We ran WC on Co4 Mg1 Y1 (F4̄3m) and found that its magnetization M is 0.8 Bohr magnetons per atom.

We ran PBEsol+SOC on Ag1 Cd2 Fe1 (P4/mmm) (+3% equibiaxial strain in (001)) and found that its magnetization M is 0.6 Bohr magnetons per atom.

When Co2 Ir1 (P6̄m2) is calculated with optB88-vdW (remark: not the ground state), the magnetization M is 1.1 Bohr magnetons per atom.

We ran PBEsol+SOC on Co1 W3 (Pm3̄n) and found that its magnetization M is 0.3 Bohr magnetons per atom.

When Cd2 Co1 O3 (Cc) is calculated with HSE12 (remark: not the ground state), the magnetization M is 0.5 Bohr magnetons per atom.

As measured, ScCo2Sn (Fm-3m) has a saturation moment per atom of 0.255 μB (at 4.2 or 5 K). When Heusler ScCo₂Sn is calculated with vdW-DF-C09, the magnetization M is 0.2 Bohr magnetons per atom.

We ran SOGGA on rutile VO2 (P42/mnm) and found that its magnetization M is 0.3 Bohr magnetons per atom.

When Mn5Os (Cmmm) is calculated with DFT-r2SCAN (remark: doubtful: it relaxed to a cell whose proportions differ from the given one's by over 8%), the magnetization M is 1.5 Bohr magnetons per atom.

When CuPdNi2 (P2/m) is calculated with BLYP+SOC, the magnetization M is 0.3 Bohr magnetons per atom.

We ran r2SCAN+D3(BJ) on Ba2 Bi1 O6 Os1 (R3̄) (remark: not the ground state) and found that its magnetization M is 0.3 Bohr magnetons per atom.

We ran mBEEF on Ba2 Co1 Cu2 O2 Se2 (I4/mmm) and found that its magnetization M is 0.2 Bohr magnetons per atom.

We ran DFT-r2SCAN on Mn2SnS4 (Cmmm) and found that its magnetization M is 0.0 Bohr magnetons per atom.